monoclinic HfO₂ (P2₁/c), nearest-neighbor C_O–Sn_Hf pair, on the O site with 4 Hf neighbours at a mean 2.20 Å, net spin 1 μB at charge -1 and 0 μB at charge -2 by HSE (remark: one charge is never the lowest (negative U); such values missed their lab check) => Franck–Condon relaxation energy in charge state -1 after a vertical transition from charge state -2 0.97 eV, Huang-Rhys parameter for charge state -1, from the relaxed geometry of charge state -2 26, effective mode energy in charge state -1, one-dimensional -1/-2 configuration coordinate 31 meV, Franck–Condon relaxation energy in charge state -2 after a vertical transition from charge state -1 0.99 eV, Huang-Rhys parameter for charge state -2, from the relaxed geometry of charge state -1 25, effective mode energy in charge state -2, one-dimensional -1/-2 configuration coordinate 32 meV
ordered Hf₀.₅Zr₀.₅O₂ (Pc), nearest-neighbor V_O–Hᵢ pair, on the O site with 2 Hf + 1 Zr neighbours at a mean 2.11 Å, net spin 1 μB at charge +2 and 0 μB at charge +1, in a metastable form at charge +2 by HSE (remark: one charge is never the lowest (negative U); the pair isn't bound at some charges; such values missed their lab check) => Franck–Condon relaxation energy in charge state +2 after a vertical transition from charge state +1 0.77 eV
corundum (Al₂O₃), nearest-neighbor Ge_Al–V_O pair, net spin 0 μB at charge +3 and 1 μB at charge +2, in a metastable form at charge +2 by DD-r²SCAN (remark: one charge is never the lowest (negative U); the pair isn't bound at some charges; such values missed their lab check) => Franck–Condon relaxation energy in charge state +3 after a vertical transition from charge state +2 1.73 eV, Huang-Rhys parameter for charge state +3, from the relaxed geometry of charge state +2 30, effective mode energy in charge state +3, one-dimensional +3/+2 configuration coordinate 51 meV, Franck–Condon relaxation energy in charge state +2 after a vertical transition from charge state +3 1.68 eV, Huang-Rhys parameter for charge state +2, from the relaxed geometry of charge state +3 29, effective mode energy in charge state +2, one-dimensional +3/+2 configuration coordinate 51 meV
InGaZnO4 (P2/m), W on In's site next to a vacancy of Zn, with its cations ordered, on the In site with 6 O neighbours at a mean 2.19 Å, net spin 0 μB at charge +1 and 1 μB at charge 0 by r²SCAN (remark: one charge would lose its carrier to a band; from an extrapolated curve; such values missed their lab check) => Franck–Condon relaxation energy in charge state 0 after a vertical transition from charge state +1 0.75 eV, Huang-Rhys parameter for charge state 0, from the relaxed geometry of charge state +1 17
tetragonal SrTiO₃, vanadium-for-Ti substitution, net spin 0 μB at charge +1 and 1 μB at charge 0 by r²SCAN (remark: depends on the cell's size; may include a distortion of the host itself; such values missed their lab check) => Franck–Condon relaxation energy in charge state +1 after a vertical transition from charge state 0 0.91 eV, Huang-Rhys parameter for charge state +1, from the relaxed geometry of charge state 0 19, effective mode energy in charge state +1, one-dimensional +1/0 configuration coordinate 38 meV, Franck–Condon relaxation energy in charge state 0 after a vertical transition from charge state +1 0.88 eV, Huang-Rhys parameter for charge state 0, from the relaxed geometry of charge state +1 20, effective mode energy in charge state 0, one-dimensional +1/0 configuration coordinate 35 meV
cubic diamond (C), vanadium on a lattice site, net spin 0 μB at charge +1 and 1 μB at charge 0 by r²SCAN (remark: such values missed their lab check) => Franck–Condon relaxation energy in charge state +1 after a vertical transition from charge state 0 0.32 eV, Huang-Rhys parameter for charge state +1, from the relaxed geometry of charge state 0 7.2, effective mode energy in charge state +1, one-dimensional +1/0 configuration coordinate 45 meV, Franck–Condon relaxation energy in charge state 0 after a vertical transition from charge state +1 0.76 eV, Huang-Rhys parameter for charge state 0, from the relaxed geometry of charge state +1 23, effective mode energy in charge state 0, one-dimensional +1/0 configuration coordinate 34 meV
4H-SiC (P6₃mc), nearest-neighbor V_C–Hᵢ pair, on the quasi-cubic site of C, net spin 1 μB at charge 0 and 0 μB at charge -1 by HISS (remark: such values missed their lab check) => Franck–Condon relaxation energy in charge state 0 after a vertical transition from charge state -1 0.71 eV, Huang-Rhys parameter for charge state 0, from the relaxed geometry of charge state -1 17, effective mode energy in charge state 0, one-dimensional 0/-1 configuration coordinate 37 meV, Franck–Condon relaxation energy in charge state -1 after a vertical transition from charge state 0 0.48 eV, Huang-Rhys parameter for charge state -1, from the relaxed geometry of charge state 0 12, effective mode energy in charge state -1, one-dimensional 0/-1 configuration coordinate 34 meV
baddeleyite (ZrO₂), Sr_Zr, net spin 1 μB at charge -1 and 0 μB at charge -2 by HISS (remark: one charge is never the lowest (negative U); such values missed their lab check) => Franck–Condon relaxation energy in charge state -1 after a vertical transition from charge state -2 1.47 eV, Huang-Rhys parameter for charge state -1, from the relaxed geometry of charge state -2 35, effective mode energy in charge state -1, one-dimensional -1/-2 configuration coordinate 37 meV, Franck–Condon relaxation energy in charge state -2 after a vertical transition from charge state -1 1.80 eV, Huang-Rhys parameter for charge state -2, from the relaxed geometry of charge state -1 44, effective mode energy in charge state -2, one-dimensional -1/-2 configuration coordinate 37 meV
diamond cubic Si, nearest-neighbor Ge_Si–Siᵢ pair, net spin 0 μB at charge +2 and 1 μB at charge +1 by HSE (remark: one charge is never the lowest (negative U); from an extrapolated curve; such values missed their lab check) => Franck–Condon relaxation energy in charge state +1 after a vertical transition from charge state +2 0.21 eV, Huang-Rhys parameter for charge state +1, from the relaxed geometry of charge state +2 11
2H-AlN, Oᵢ, net spin 0 μB at charge 0 and 1 μB at charge -1 by HISS (remark: one charge is never the lowest (negative U); from an extrapolated curve; such values missed their lab check) => Franck–Condon relaxation energy in charge state -1 after a vertical transition from charge state 0 5.08 eV
zinc blende AlAs (F4̄3m), Al_As, net spin 2 μB at charge +2 and 3 μB at charge +1 by r²SCAN (remark: one charge is never the lowest (negative U); one charge would lose its carrier to a band; from an extrapolated curve; such values missed their lab check) => Franck–Condon relaxation energy in charge state +2 after a vertical transition from charge state +1 0.21 eV, Huang-Rhys parameter for charge state +2, from the relaxed geometry of charge state +1 13
α-quartz SiO2 (P3221), B on Si's site next to P on Si's site, net spin 1 μB at charge +1 and 0 μB at charge 0, in a metastable form at charge 0 by HISS (remark: such values missed their lab check) => Franck–Condon relaxation energy in charge state +1 after a vertical transition from charge state 0 1.34 eV, Huang-Rhys parameter for charge state +1, from the relaxed geometry of charge state 0 25, effective mode energy in charge state +1, one-dimensional +1/0 configuration coordinate 46 meV, Franck–Condon relaxation energy in charge state 0 after a vertical transition from charge state +1 1.98 eV, Huang-Rhys parameter for charge state 0, from the relaxed geometry of charge state +1 31, effective mode energy in charge state 0, one-dimensional +1/0 configuration coordinate 59 meV